Calculated properties

## hydroxylated monoclinic HfO2(001) surface (7.6 bridging OH/nm²), Cl atom (bonded to Hf, and to Hf of the surface; accepting an H bond from O) of intact adsorbed HfCl4, areal coverage of 0.95 per square nanometer
r2SCAN+rVV10 results
remark: partly dissociated, with a bond stretched by over 18%
bond length Cl-Hf: 2.50 Å
bond length Cl-Hf (to the surface): 2.66 Å
hydrogen-bond length from H to its acceptor (accepted from O): 2.45 Å
height above the adsorbate-free surface's top heavy atom: 1.3 Å

## bare Ta(110) slab, Cl atom (in Cl3Hf; bonded to Hf, and to 3 Ta of the surface; one of 2 alike) of the adsorbed product of the step HfCl4 → HfCl3* + Cl*, areal coverage of 0.81 per square nanometer
r2SCAN+rVV10 results
remark: the product may have lower forms
bond length Cl-Hf: 2.58 Å
shortest bond length Cl-Ta (to the surface): 2.65 Å
longest bond length Cl-Ta (to the surface): 2.69 Å
height above the adsorbate-free surface's top heavy atom: 2.0 Å

## clean α-Al2O3(1-102) slab, Cl atom (bonded to Hf) of intact adsorbed HfCl4, areal coverage of 0.82 per square nanometer
r2SCAN+rVV10 results
bond length Cl-Hf: 2.35 Å
height above the adsorbate-free surface's top heavy atom: 4.1 Å